Calculated properties

DFT-r2SCAN gives BaEu2PdO5 (space group P4/mbm) a band-gap shift per unit pressure of 9.4 meV/GPa, a computed band-gap deformation potential dE_g/d ln V of -1.19 eV, a computed a_V (lowest direct gap) of -1.19 eV, a d(log moment)/d(log volume) of 0.21 and a bulk modulus B of 127 GPa.
DFT-r2SCAN gives NbTa2TiB4 (space group Pmm2, no. 25) an optical reflectivity R at 450 nm of 44 %, an optical reflectivity R at 550 nm of 48 %, an optical reflectivity R at 633 nm of 53 % and an optical reflectivity R at 650 nm of 54 %.